Relaxed structures from a DFT study of these cases:
- solid Cr(C8H11)2 (C8H11 has SMILES CC1(C)C=C[CH-]C=C1); molecular crystal
- gaseous Cr(C8H11)2 (C8H11 has SMILES CC1(C)C=C[CH-]C=C1)

They can include metastable forms, forms that only their symmetry keeps from distorting, and reference structures, such as a clean host or a free molecule. Many lattices were held, and may come from another functional.

The crystal (Cr(C8H11)2, net moment 8 μB), relaxed in rev-vdW-DF2 with the lattice free:
{"group": "P2_12_12_1", "cell": {"a": 7.499, "b": 9.137, "c": 19.928}, "sites": [["C", "4a", 0.0013, 0.9859, 0.6124], ["C", "4a", 0.0018, 0.468, 0.3944], ["C", "4a", 0.026, 0.5422, 0.8223], ["C", "4a", 0.0333, 0.1208, 0.403], ["C", "4a", 0.039, 0.4582, 0.3242], ["C", "4a", 0.0395, 0.8223, 0.6046], ["C", "4a", 0.0482, 0.8486, 0.2146], ["C", "4a", 0.0547, 0.9703, 0.7336], ["C", "4a", 0.1046, 0.7903, 0.5333], ["C", "4a", 0.1171, 0.8663, 0.076], ["C", "4a", 0.1271, 0.229, 0.8799], ["C", "4a", 0.1355, 0.7147, 0.108], ["C", "4a", 0.165, 0.7496, 0.1823], ["C", "4a", 0.1677, 0.8476, 0.7218], ["C", "4a", 0.1893, 0.7956, 0.6554], ["C", "4a", 0.202, 0.3654, 0.5794], ["Cr", "4a", 0.2454, 0.9726, 0.1595], ["H", "4a", 0.0007, 0.3146, 0.0037], ["H", "4a", 0.0208, 0.0141, 0.3772], ["H", "4a", 0.0408, 0.8543, 0.2695], ["H", "4a", 0.0464, 0.0191, 0.7835], ["H", "4a", 0.0494, 0.5633, 0.4222], ["H", "4a", 0.0524, 0.5458, 0.9307], ["H", "4a", 0.0551, 0.1, 0.4569], ["H", "4a", 0.0793, 0.3008, 0.5865], ["H", "4a", 0.0907, 0.6477, 0.8145], ["H", "4a", 0.0998, 0.1114, 0.8878], ["H", "4a", 0.1187, 0.5425, 0.2997], ["H", "4a", 0.1416, 0.674, 0.5281], ["H", "4a", 0.1521, 0.1772, 0.3831], ["H", "4a", 0.1546, 0.8797, 0.0232], ["H", "4a", 0.1694, 0.2448, 0.8275], ["H", "4a", 0.1844, 0.4718, 0.6046], ["H", "4a", 0.2125, 0.2906, 0.1454], ["H", "4a", 0.2183, 0.3856, 0.5251], ["H", "4a", 0.222, 0.8576, 0.5211], ["H", "4a", 0.2385, 0.2601, 0.913], ["H", "4a", 0.2458, 0.6742, 0.2124], ["H", "4a", 0.2464, 0.1919, 0.2623]]}

A free molecule (16 C, 1 Cr and 22 H atoms, net moment 2 μB), relaxed in rev-vdW-DF2:
39
pbc="F F F"
H 3.629 0.618 1.419
H 2.461 1.106 0.16
H 3.693 -0.135 -0.195
H 3.479 -1.671 2.5
H 3.553 -2.433 0.882
H 2.206 -2.817 1.991
H -0.428 -0.874 -2.522
H -1.893 -0.419 -3.435
H -0.389 0.513 -3.644
H -2.57 2.775 -1.568
H -1.649 2.65 -3.094
H -3.155 1.708 -2.876
H 1.566 -1.322 -1.104
H 1.391 0.515 2.746
H 0.717 1.583 -1.549
H -2.864 -0.684 -1.034
H -0.467 -2.701 -0.565
H -0.635 -0.842 3.336
H 0.366 2.689 0.682
H -3.264 0.396 1.195
H -1.506 -2.54 1.711
H -1.696 2.174 2.011
C 3.013 0.253 0.581
C 2.873 -2.014 1.644
C -1.01 -0.024 -2.908
C -2.254 2.085 -2.364
C 2.057 -0.845 1.056
C -1.437 0.916 -1.777
C 1.154 -1.305 -0.091
C 1.061 -0.282 2.073
C -0.214 1.413 -1.001
C -2.229 0.148 -0.715
C 0.029 -2.11 0.209
C -0.065 -1.06 2.429
C -0.414 2.066 0.238
C -2.481 0.769 0.529
C -0.581 -2.003 1.495
C -1.575 1.756 1.01
Cr -0.471 -0.054 0.547
